DFT results

A surface Al atom (bonded to 5 O; 1.5 Å below the adsorbate-free surface's top heavy atom) beside reacted SiMe3(OH) (split into C2H7OSi (on Al and O) and CH3 (on Al)) on clean α-Al$_{2}$O$_{3}$(0001) surface (coverage 0.73 per nm²) was studied in PBEsol ΔSCF on r2SCAN+rVV10 geometries (remark: its lab check passed, but had no case like this; other products may be lower), where its aluminum 2p3/2 core-electron binding energy shift (ΔCEBE) from the same level in the substrate equals 0.26 eV.